* MgZnO2 [Pmc21], Ru on Zn's site, an ordered alloy: r2SCAN with HSE06 band edges (remark: such peaks were too low in GaN) emission peak if radiative (hole capture at charge +1) 0.83 eV
* Nb segregated at the Σ5 (210)[001] symmetric tilt grain boundary in fcc Rh, Γ = 1/0.81 atoms/nm²: RPBE (remark: only its sign in r2SCAN was checked against measurements) Rice-Wang change in the work of separation per solute atom (negative if embrittling) (solute at its most stable site on either fracture surface) -0.19 eV
* amorphous In-Ga-Zn oxide (In:Ga:Zn = 5:1:3), Zn atom (bonded to 4 O and 1 H; to 4 O without the defect; 1.98 Å from the defect) at an O vacancy with one H 2.4 Å away (charge -1; as H on metal; the missing O was bonded to 2 In, 1 Ga and 1 Zn; the metals nearest to the vacant site are In at 1.5 Å, In at 1.8 Å, Zn at 2.6 Å, Ga at 2.9 Å and Zn at 3.7 Å): r²SCAN (remark: not checked against measurements; a learned potential made the glass; it may ionize in a larger cell; metals trap two of the electrons, and in HSE06 such forms are almost never as stable as charge +1; without the cell's charged background, about 0.2 eV higher per unit of positive charge; with the core hole its sign may differ) initial-state Zn 1s binding-energy shift (relative to its element's mean in the defect-free film) -0.41 eV, initial-state Zn 1s binding-energy shift (relative to the same atom without the defect) -0.33 eV
* CoH(PF3)4* → Co(PF3)4* + H* on Cl-precovered, Si-terminated CoSi2(111) (5.4 Cl/nm²), 1.49 nm² surface supercell: harmonic transition-state theory on r2SCAN+rVV10//rev-vdW-DF2 (remark: the same calculation in rev-vdW-DF2 missed its lab check on clean surfaces' barriers; only an estimate, as no saddle converged; may be too fast, as any rise to the separated fragments isn't counted) log10 of the forward rate constant in s⁻¹ (200 °C) 1.8, log10 of the forward rate constant in s⁻¹ (300 °C) 3.7, log10 of the forward rate constant in s⁻¹ (400 °C) 5.0, log10 of the reaction probability per collision from the gas (300 °C, if the layer doesn't block it) -7.0
* F-covered bixbyite In2O3(111) with 10.1 F atoms per nm², etch step HF(g) → F (on 1 In) + H (on 1 O) (HF splitting its H-F bond, starting over In and O), surface unit cell of 1.78 nm²: r2SCAN+rVV10 (remark: the surface has many forms, and lower ones may exist) zero-point correction to the activation barrier (from the adsorbed state) -0.03 eV, zero-point correction to the transition-state energy (relative to the separated reactants) 0.02 eV, zero-point correction to the adsorption energy before reaction 0.05 eV, zero-point correction to the reaction energy (from the separated reactants to the product) 0.09 eV
* the reaction Co(CO)3(NO)* → Co(CO)2(NO)* + CO* on Al/Co-terminated CoAl(110) precovered with 2.2 CH3CH(CH2)CH3 per nm², 0.91 nm² cell: harmonic transition-state theory on rev-vdW-DF2 (remark: this method missed its lab check on clean surfaces' barriers; an adsorbed state may be short-lived; it may split as it lands; the saddle is mainly another motion than the bond's breaking; may be too fast, as any rise to the separated fragments isn't counted) log10 of the forward rate constant in s⁻¹ (200 °C) 12.6, log10 of the forward rate constant in s⁻¹ (300 °C) 12.6, log10 of the forward rate constant in s⁻¹ (400 °C) 12.7
* ordered Hf0.5Zr0.5O2 [Pc, no. 7], Mg–W defect pair (Mg_{Hf}–W_{Hf}), polar orthorhombic phase, Hf and Zr in alternate (001) planes, charge -2, spin 1, about C1 symmetry, nucleus: Hf with 7 O at 2.05 to 2.25 Å, 3.53 Å from the atom with the most spin: r2SCAN on HSE06 geometries (remark: hardly checked against measurements for such a metal; the isotropic part lacks core polarization) isotropic ¹⁷⁷Hf hyperfine coupling a 3.90 MHz, axial ¹⁷⁷Hf hyperfine coupling b (A∥ = a + 2b) 0.26 MHz
* the reaction Ir(CH2CHCHCH2)(Cp)* → Ir(CH2CHCHCH2)* + (Cp)* on Ir(111) precovered with 5.6 NH per nm², 1.61 nm² cell: r2SCAN+rVV10//rev-vdW-DF2 (remark: the same calculation in rev-vdW-DF2 missed its lab check on clean surfaces' barriers; the layer has a lower arrangement that the search missed; counts from the reactant's rearranged layer; the top may be too high, as its layer is in a higher form than the reactant's; the search may have missed a lower arrangement of the layer; DFT didn't follow the whole path) energy of the transition state relative to the gas-phase reactant 1.26 eV
* reaction HfCp2(NH)* + H* → HfCp(NH)* + CpH* on Hf/N-terminated HfN(100): harmonic transition-state theory on RPBE//rev-vdW-DF2 (remark: the saddle is only one stage's, and another may be higher; the barrier may be far too high, as the path may not begin at the reactant's lowest pose; DFT didn't follow the whole path) log10 of the backward rate constant in s⁻¹ (300 °C, per site at unit coverages) -0.2
* Zr2Al2O7 (amorphous), one Ar atom, at one cell's bottleneck, in a ring of 4 Al, 1 Zr and 5 O atoms, centred 1.76 Å from the nearest atom of the undisturbed glass, closest contact Ar to O 2.34 Å, at the transition state: r2SCAN+rVV10 (remark: a learned potential made the glass; bonds of the glass change; a lower path may be missing) Bader charge of Ar -0.05 e, largest displacement of an atom of the glass 0.67 Å, strain energy of the glass 2.63 eV
* reaction CoCp(CO)2* → CoCp(CO)* + CO* on Co/Si-terminated CoSi(100) precovered with 6.4 Cl per nm², 1.56 nm² surface supercell: harmonic transition-state theory on optB88-vdW//rev-vdW-DF2 (remark: the same calculation in rev-vdW-DF2 missed its lab check on clean surfaces' barriers; the surface itself rearranges; the layer rearranges into a higher form than its reference, and a lower one may exist; the barrier may be too high, as the path starts above the reactants' lowest state; may be too fast, as any rise to the separated fragments isn't counted) log10 of the forward rate constant in s⁻¹ (200 °C) 1.2, log10 of the forward rate constant in s⁻¹ (300 °C) 3.3, log10 of the forward rate constant in s⁻¹ (400 °C) 4.7
* cubic elemental silicon [Fd-3m, no. 227], oxygen replacing silicon at the Shockley partial of 90° character, Burgers vector 1/6⟨112⟩, line along ⟨110⟩, glide plane (111), core structure: glide set, with the single-period reconstruction, one defect per 15.4 Å of line: r²SCAN distance from O to its nearest atom (in the bulk, charge 0) 1.69 Å, Löwdin charge of O (in the bulk, charge 0) -0.78 e, relaxation volume (in the bulk, charge 0) -13.0 Å³